Computed values

Zr₂PdSi₂ [P4/mbm, No. 127] by SevenNet-0 (machine-learned potential) (remark: without LO-TO splitting) -> highest zone-center phonon 415 cm⁻¹
VZnCd₂Al₃ [C2/m, No. 12] by DFT-PBEsol (remark: without LO-TO splitting) -> highest zone-center phonon 384 cm⁻¹
MoCr₂InB₄ [Pmmm, No. 47] by PET-OMat-S (machine-learned potential) (remark: without LO-TO splitting) -> highest zone-center phonon 852 cm⁻¹
GeC [P6₃/mmc, No. 194] by GFN1-xTB (tight binding) (remark: doubtful: it relaxed to a cell whose proportions differ from the given one's by over 8%; without LO-TO splitting) -> highest zone-center phonon 808 cm⁻¹
CoB [P6₃/mmc, No. 194] by MACE-MPA-0 (machine-learned potential) (remark: without LO-TO splitting) -> highest zone-center phonon 736 cm⁻¹
Zr7AlN2 [Fm-3m] by DFT-PBEsol (remark: without LO-TO splitting) -> highest zone-center phonon 524 cm⁻¹
C3H3BrN2O3 [P21/m] by MACE-MPA-0+D3(BJ) (machine-learned potential) (remark: without LO-TO splitting) -> highest zone-center phonon 3070 cm⁻¹
Mn₅Pb₂Al [I4/mmm, No. 139] by DFT-HSE06 (remark: doubtful: it relaxed to a cell whose proportions differ from the given one's by over 8%; without LO-TO splitting) -> highest zone-center phonon 233 cm⁻¹
GaBN₂ [R3m, No. 160] by DFT-r2SCAN (remark: without LO-TO splitting) -> highest zone-center phonon 1072 cm⁻¹
BaNi₃Si [P4/nmm, No. 129] by DFT-PBEsol (remark: without LO-TO splitting) -> highest zone-center phonon 355 cm⁻¹
Pb5Mg2Se2Te5 [R3m] by MACE-MPA-0 (machine-learned potential) (remark: without LO-TO splitting) -> highest zone-center phonon 213 cm⁻¹
BaRuPF [P4/nmm] by DFT-PBEsol (remark: without LO-TO splitting) -> highest zone-center phonon 363 cm⁻¹
MgAs₂O₆ [P-42₁m, No. 113] by SevenNet-0 (machine-learned potential) (remark: without LO-TO splitting) -> highest zone-center phonon 863 cm⁻¹
YTiVIr₂ [I-4m2, No. 119] by PET-OMAD-S (machine-learned potential) (remark: without LO-TO splitting) -> highest zone-center phonon 303 cm⁻¹
InAl₂Sb₃ [Imm2, No. 44], shear strain of +2.25% between the [010] and [100] directions by DFT-PBEsol (remark: without LO-TO splitting) -> highest zone-center phonon 307 cm⁻¹
Ca2Cu2Zn [Immm] by MACE-MPA-0 (machine-learned potential) (remark: without LO-TO splitting) -> highest zone-center phonon 183 cm⁻¹
Ti5Mo4Fe [P4/mmm] by SevenNet-l3i5 (machine-learned potential) (remark: without LO-TO splitting) -> highest zone-center phonon 274 cm⁻¹
CdPbHg4Se2Te4 [C2] by MACE-MPA-0+D3(BJ) (machine-learned potential) (remark: doubtful: it relaxed to a cell whose proportions differ from the given one's by over 8%; without LO-TO splitting) -> highest zone-center phonon 192 cm⁻¹
ZrPo [P6₃/mmc, No. 194] by DFT-r2SCAN (remark: without LO-TO splitting) -> highest zone-center phonon 178 cm⁻¹
TaNbMo₁₄ [Cmmm, No. 65] by MACE-MPA-0 (machine-learned potential) (remark: without LO-TO splitting) -> highest zone-center phonon 257 cm⁻¹
Cd5OTe4 [I-4m2] by MACE-MPA-0 (machine-learned potential) (remark: without LO-TO splitting) -> highest zone-center phonon 271 cm⁻¹
Mg₅PdIn [P4/mmm, No. 123] by DFT-PBEsol (remark: without LO-TO splitting) -> highest zone-center phonon 269 cm⁻¹
Cu₂HfSe₃ [C2/m, No. 12] by PET-OMat-S (machine-learned potential) (remark: without LO-TO splitting) -> highest zone-center phonon 240 cm⁻¹
CaGaAsO [P6₃mc, No. 186] by r2SCAN+D4 (remark: without LO-TO splitting) -> highest zone-center phonon 645 cm⁻¹
C₈H₂₈F₆N₂O₄V₂ [P-1, No. 2], P = 0.5 GPa by rVV10 (remark: without LO-TO splitting) -> highest zone-center phonon 3204 cm⁻¹
Pt₂Pd₃Si₄ [P3m1, No. 156] by PET-OMat-S (machine-learned potential) (remark: without LO-TO splitting) -> highest zone-center phonon 368 cm⁻¹
K₅H₄Br [R-3m, No. 166] by PET-MAD-S 1.6 (machine-learned potential) (remark: without LO-TO splitting) -> highest zone-center phonon 727 cm⁻¹
InAl₅As₄Bi₂ [P3m1, No. 156] by DFT-PBEsol (remark: without LO-TO splitting) -> highest zone-center phonon 343 cm⁻¹
SrFe₂Ga₅ [Immm, No. 71] by PET-OMat-S (machine-learned potential) (remark: without LO-TO splitting) -> highest zone-center phonon 316 cm⁻¹
Y₂ScAlO₆ [R-3, No. 148] by SevenNet-l3i5 (machine-learned potential) (remark: without LO-TO splitting) -> highest zone-center phonon 688 cm⁻¹
KRb3I4 [Cmmm] by SevenNet-0 (machine-learned potential) (remark: without LO-TO splitting) -> highest zone-center phonon 88 cm⁻¹
CaCu₂Zn₃O₆ [P31m, No. 157] by DFT-PBEsol (remark: without LO-TO splitting) -> highest zone-center phonon 511 cm⁻¹